crystal  case  method  remark  result
gaseous SnMe2Br2  name: dibromodimethyltin  ωB97M-V//ωB97X-D3(BJ)  -  positive-ion energy change on relaxing from the neutral's geometry -0.72 eV
single N-for-O substitution in an amorphous oxide with cation composition In:Ga:Zn = 2:3:1  -  HISS  a learned potential made the glass; not checked against measurements, and a related check on crystals missed; a single hole may be bound too weakly  transition energy E(+1/0), standard deviation over sites 0.59 eV; transition energy E(0/-1), standard deviation over sites 0.29 eV; σ[ε(+1/0) − EV] over sites 0.53 eV; σ[ε(0/-1) − EV] over sites 0.35 eV